DFT-PBE run on InAlGa2O6 [R3] (remark: doubtful) finished: m_h* (harmonic average over directions) = 1.599 m_e
PBE+D3(BJ) run on PtS2 [P-3m1], nanosheet, 4 layers finished: IP = 5.30 eV
PW91 run on TiNbN2 (11-20) surface [P-6m2], 7.4 Å film finished: vacuum work function = 3.38 eV
PET-OMAD-S (machine-learned potential) run on BaNbS3 [P63/mmc], Bi substituting for Nb, 1 in 6 finished: substitutional energy = 2.78 eV